Simulation summary

Within HSE06, the (Mg_Al–Y_Al) defect complex in AlN (charge +1, spin 1, about C1 symmetry, nucleus: Al with 4 N at 1.86 to 1.90 Å, 3.66 Å from the atom with the most spin) is found to have a ²⁷Al quadrupolar coupling constant of 4.87 MHz, a quadrupolar asymmetry parameter ηQ of 0.87, a ∫(ρ↑ − ρ↓) dV over the atom's Voronoi cell of -0.004 electrons, a s-orbital spin population in the atom's PAW sphere of -0.003 electrons, a p contribution to the site's PAW-sphere spin magnetisation of -0.006 electrons and a d contribution to the site's PAW-sphere spin magnetisation of 0.004 electrons.

Within r2SCAN on HSE06 geometries, the (Mg_Al–Si_Al) defect complex in α-Al2O3 (R-3c) (charge +1, spin 1/2, about C1 symmetry, nucleus: Al with 6 O at 1.83 to 1.98 Å, 1.87 Å from the atom with the most spin) is found to have a ²⁷Al quadrupolar coupling constant of -2.25 MHz and a ∫(ρ↑ − ρ↓) dV over the atom's Voronoi cell of -0.007 electrons.